Calculations on the (10-10) surface of Mg3VRh4 [R-3m] (5.0 Å film) with DFT (PBEsol) yield a work function of 3.98 eV.

Calculations on a (001)-oriented surface of tetragonal PtCo [P4/nmm, No. 129] (slab thickness = 14.4 Å) with DFT (r2SCAN) yield a work function of 5.51 eV.

Calculations on a (100)-oriented surface of tetragonal InAg3Ba [I4mm, No. 107] (slab thickness = 10.0 Å) with hybrid DFT (HSE06) yield a work function of 3.30 eV.

With vdW-DF-cx, we obtain for a (100)-oriented surface of tetragonal NiCaSiGe2 [I4mm, No. 107] (slab thickness = 6.3 Å) a work function of 4.21 eV.

With DFT (PBEsol), we obtain for a (110)-oriented surface of cubic TlSr [Pm-3m, No. 221] (slab thickness = 17.0 Å) a work function of 3.01 eV.

Calculations on a sheet of HfZrV2Se8 [C2/m] (2 layers) with DFT (r2SCAN) yield a work function of 5.82 eV.

Calculations on the (10-10) surface of MgHf2Ni4Al [P-3m1] (7.1 Å film) with DFT (LDA) yield a work function of 3.78 eV.

Calculations on a (11-20)-oriented surface of hexagonal MoTaN2 [P-6m2, No. 187] (slab thickness = 7.2 Å) with hybrid DFT (HSE06) yield a work function of 3.75 eV.

Calculations on the (11-20) surface of Ba2RhNi [R3m] (8.5 Å film) with hybrid DFT (HSE06) yield a work function of 2.41 eV.

Calculations on a (101)-oriented surface of tetragonal Fe2SrP2 [I4/mmm, No. 139] (slab thickness = 7.1 Å) with DFT (r2SCAN) (remark: doubtful) yield a work function of 4.37 eV.

Calculations on a (100) thin film of CoMnBaP2 (~8 Å thick, outermost Mn replaced by Ni) with DFT (PBEsol) yield a work function of 3.84 eV.

Calculations on a (110)-oriented surface of tetragonal ordered Hf0.5Zr1.5Pd [P4mm, No. 99] (slab thickness = 7.0 Å) with MS-PBEl yield a work function of 3.62 eV.

Calculations on the (100) surface of Hf2AlSi2 [Immm] (7.7 Å film) with HISS yield a work function of 4.36 eV.

With DFT (r2SCAN), we obtain for a (10-10)-oriented surface of hexagonal CuPt3Y2 [P63/mmc, No. 194] (slab thickness = 4.7 Å) a work function of 3.58 eV.

Calculations on a (001) film of Fe2Pd8Au (about 12 Å thick (on the ordered crystal's own axes), with Cu for the outermost Pd) with hybrid DFT (HSE06) (remark: doubtful: the cells may be in different spin or electronic states, so their differences needn't come from the stated change) yield a work function of 4.40 eV.

With rev-vdW-DF2, we obtain for the (10-10) surface of Pd6Ge2As [P-62m] (5.9 Å film) a work function of 4.71 eV.